gaseous InF3(NCMe), name: (acetonitrile)trifluoroindium | binary-encounter-Bethe (BEB) theory on G0W0 levels//ωB97X-D3(BJ) (remark: this method missed its lab check) | total electron-impact ionization cross section at the peak: 13.6 Å²
gaseous TMCTS, name: 2,4,6,8-tetramethylcyclotetrasiloxane | binary-encounter-Bethe (BEB) theory on G0W0 levels//ωB97X-D3(BJ) (remark: this method missed its lab check) | total electron-impact ionization cross section at the peak: 31.4 Å²
gaseous SiMe3(NEtMe), name: (ethylmethylamino)trimethylsilane | binary-encounter-Bethe (BEB) theory on Hartree-Fock orbitals with an ωB97M-V threshold (remark: this method missed its lab check) | total electron-impact ionization cross section at the peak: 22.2 Å²
gaseous NiClBr, name: bromochloronickel | binary-encounter-Bethe (BEB) theory on G0W0 levels//ωB97X-D3(BJ) (remark: not checked against measurements) | total electron-impact ionization cross section at the peak: 10.2 Å² | electron energy at the peak of the ionisation cross section: 77 eV
gaseous BH(AsH3), name: (arsine)hydridoboron | binary-encounter-Bethe (BEB) theory on G0W0 levels//ωB97X-D3(BJ) (remark: this method missed its lab check; a ground state's spin is unsure; a species has a lower, rearranged form) | total electron-impact ionization cross section at the peak: 8.57 Å²
gaseous ZrCl3(OAc), name: (acetato)trichlorozirconium | binary-encounter-Bethe (BEB) theory on G0W0 levels//ωB97X-D3(BJ) (remark: not checked against measurements) | total electron-impact ionization cross section at the peak: 21.4 Å² | electron energy at the peak of the ionisation cross section: 77 eV
gaseous Hf(NEt2)3, name: tris(diethylamido)hafnium | binary-encounter-Bethe (BEB) theory on G0W0 levels//ωB97X-D3(BJ) (remark: not checked against measurements) | total electron-impact ionization cross section at the peak: 50.2 Å² | electron energy at the peak of the ionisation cross section: 70 eV
gaseous SiHI2, name: diiodosilyl radical | binary-encounter-Bethe (BEB) theory on G0W0 levels//ωB97X-D3(BJ) (remark: this method missed its lab check) | total electron-impact ionization cross section at the peak: 15.2 Å²
gaseous Al(OMe), name: methoxoaluminium | binary-encounter-Bethe (BEB) theory on Hartree-Fock orbitals with an ωB97M-V threshold (remark: this method missed its lab check) | total electron-impact ionization cross section at the peak: 7.55 Å²
gaseous Mg(NMe2)(OH), name: (dimethylamido)(hydroxo)magnesium | binary-encounter-Bethe (BEB) theory on Hartree-Fock orbitals with an ωB97M-V threshold (remark: this method missed its lab check) | total electron-impact ionization cross section at the peak: 12.6 Å²
gaseous Ru(acac)3, name: tris(acetylacetonato)ruthenium | binary-encounter-Bethe (BEB) theory on G0W0 levels//ωB97X-D3(BJ) (remark: not checked against measurements) | total electron-impact ionization cross section at the peak: 56.6 Å² | electron energy at the peak of the ionisation cross section: 78 eV
gaseous CF3OCF3, name: bis(trifluoromethyl) ether | binary-encounter-Bethe (BEB) theory on G0W0 levels//ωB97X-D3(BJ) (remark: this method missed its lab check) | total electron-impact ionization cross section at the peak: 10.9 Å²
gaseous InCl(OH)2, name: chlorodihydroxoindium | binary-encounter-Bethe (BEB) theory on Hartree-Fock orbitals with an ωB97M-V threshold (remark: this method missed its lab check) | total electron-impact ionization cross section at the peak: 9.94 Å²
gaseous AlMe3(NMe3), name: trimethyl(trimethylamine)aluminium | binary-encounter-Bethe (BEB) theory on Hartree-Fock orbitals with an ωB97M-V threshold (remark: this method missed its lab check) | total electron-impact ionization cross section at the peak: 22.8 Å²
gaseous Sn(iPr), name: isopropyltin | binary-encounter-Bethe (BEB) theory on G0W0 levels//ωB97X-D3(BJ) (remark: this method missed its lab check) | total electron-impact ionization cross section at the peak: 14.4 Å²
gaseous B(vinyl)2, name: divinylboron | binary-encounter-Bethe (BEB) theory on G0W0 levels//ωB97X-D3(BJ) (remark: this method missed its lab check) | total electron-impact ionization cross section at the peak: 13.1 Å²
gaseous La(OMe), name: methoxolanthanum | binary-encounter-Bethe (BEB) theory on G0W0 levels//ωB97X-D3(BJ) (remark: not checked against measurements) | total electron-impact ionization cross section at the peak: 13.2 Å² | electron energy at the peak of the ionisation cross section: 53 eV
gaseous Sb(CF3)2, name: bis(trifluoromethyl)antimony | binary-encounter-Bethe (BEB) theory on Hartree-Fock orbitals with an ωB97M-V threshold (remark: this method missed its lab check) | total electron-impact ionization cross section at the peak: 11.6 Å²
gaseous Te(NMe2)(OH), name: (dimethylamido)(hydroxo)tellurium | binary-encounter-Bethe (BEB) theory on G0W0 levels//ωB97X-D3(BJ) (remark: this method missed its lab check) | total electron-impact ionization cross section at the peak: 15.8 Å²
gaseous Sn(vinyl), name: vinyltin | binary-encounter-Bethe (BEB) theory on Hartree-Fock orbitals with an ωB97M-V threshold (remark: this method missed its lab check) | total electron-impact ionization cross section at the peak: 9.99 Å²
gaseous ZnEt2(OMe2), name: (dimethyl ether)diethylzinc | binary-encounter-Bethe (BEB) theory on Hartree-Fock orbitals with an ωB97M-V threshold (remark: this method missed its lab check) | total electron-impact ionization cross section at the peak: 21.5 Å²
gaseous GaMe(nBu), name: butyl(methyl)gallium | binary-encounter-Bethe (BEB) theory on G0W0 levels//ωB97X-D3(BJ) (remark: this method missed its lab check) | total electron-impact ionization cross section at the peak: 18.9 Å²
gaseous N2O, name: nitrous oxide | binary-encounter-Bethe (BEB) theory on G0W0 levels//ωB97X-D3(BJ) (remark: this method missed its lab check) | total electron-impact ionization cross section at the peak: 4.32 Å²
gaseous YCl2(OiPr), name: dichloro(isopropoxo)yttrium | binary-encounter-Bethe (BEB) theory on G0W0 levels//ωB97X-D3(BJ) (remark: not checked against measurements) | total electron-impact ionization cross section at the peak: 21.7 Å² | electron energy at the peak of the ionisation cross section: 72 eV
gaseous FeCl3, name: iron trichloride | binary-encounter-Bethe (BEB) theory on G0W0 levels//ωB97X-D3(BJ) (remark: not checked against measurements) | total electron-impact ionization cross section at the peak: 13.0 Å² | electron energy at the peak of the ionisation cross section: 75 eV
gaseous ZnCl(OCH2CF3), name: chloro(2,2,2-trifluoroethoxo)zinc | binary-encounter-Bethe (BEB) theory on Hartree-Fock orbitals with an ωB97M-V threshold (remark: this method missed its lab check) | total electron-impact ionization cross section at the peak: 12.8 Å²
gaseous C6HF5, name: pentafluorobenzene | binary-encounter-Bethe (BEB) theory on G0W0 levels//ωB97X-D3(BJ) (remark: this method missed its lab check) | total electron-impact ionization cross section at the peak: 15.7 Å²
gaseous Ga(OAc)3, name: tris(acetato)gallium | binary-encounter-Bethe (BEB) theory on Hartree-Fock orbitals with an ωB97M-V threshold (remark: this method missed its lab check) | total electron-impact ionization cross section at the peak: 22.3 Å²
gaseous AsClBr2, name: dibromochloroarsine | binary-encounter-Bethe (BEB) theory on Hartree-Fock orbitals with an ωB97M-V threshold (remark: this method missed its lab check) | total electron-impact ionization cross section at the peak: 14.1 Å²
gaseous NiH, name: nickel monohydride | binary-encounter-Bethe (BEB) theory on G0W0 levels//ωB97X-D3(BJ) (remark: not checked against measurements) | total electron-impact ionization cross section at the peak: 4.76 Å² | electron energy at the peak of the ionisation cross section: 108 eV
gaseous Fe(chd)(CO)3, name: tricarbonyl(1,3-cyclohexadiene)iron | binary-encounter-Bethe (BEB) theory on G0W0 levels//ωB97X-D3(BJ) (remark: not checked against measurements) | total electron-impact ionization cross section at the peak: 28.1 Å² | electron energy at the peak of the ionisation cross section: 85 eV
gaseous TiCp(NMe2)3, name: (cyclopentadienyl)tris(dimethylamido)titanium | binary-encounter-Bethe (BEB) theory on G0W0 levels//ωB97X-D3(BJ) (remark: not checked against measurements) | total electron-impact ionization cross section at the peak: 43.9 Å² | electron energy at the peak of the ionisation cross section: 72 eV